Task: estimate the GGA-PBEsol result for a substitutional tellurium impurity at the bromine site in a sheet of AuBr (12.5% Te doping) (remark: doubtful).
Answer: work function Φ 5.17 eV